Calculated properties

- P42/mnm MgSb2O6(100) on top of P42/m PdS(001): r²SCAN+rVV10 with HSE06 band edges valence band offset ΔEv (positive if lower in PdS) -2.46 eV, conduction band offset ΔEc (positive if lower in PdS) -0.0650 eV
- P4/nmm LaOF(001) on top of R-3m CuCrO2(1-102): r²SCAN+rVV10 with HSE06 band edges valence band offset ΔEv (positive if lower in CuCrO2) -2.31 eV, conduction band offset ΔEc (positive if lower in CuCrO2) 0.822 eV
- R-3m RbYS2(0001) on top of Cmcm La3TaO7(110): r²SCAN+rVV10 with HSE06 band edges valence band offset ΔEv (positive if lower in La3TaO7) -0.0376 eV, conduction band offset ΔEc (positive if lower in La3TaO7) -1.74 eV
- P63/mmc GaSe(0001) on top of Cm ScAl3N4(010) [wurtzite (11-20)]: r²SCAN+rVV10 with HSE06 band edges valence band offset ΔEv (positive if lower in ScAl3N4) 0.593 eV, conduction band offset ΔEc (positive if lower in ScAl3N4) -2.65 eV